MACE-MPA-0 (machine-learned potential) run on Si₇C [I4̄2m], (100) slab, thickness t = 12.9 Å finished: E_surf = 1.37 J m-2
r2SCAN run on Mo7Cr [R-3m], neutral Mo vacancy (site 1 of 3), 32-atom cell, Cr-rich (remark: doubtful) finished: formation energy E_f = 3.07 eV
MS-PBEl run on ZrNbMn₂ [Fm3̄m], (110) slab, thickness t = 8.7 Å finished: net spin moment = 1.17 μ_B/atom
MACE-MPA-0 (machine-learned potential) run on rhombohedral BiAlO₃ [R3c] finished: enthalpy of formation = -2.23 eV/atom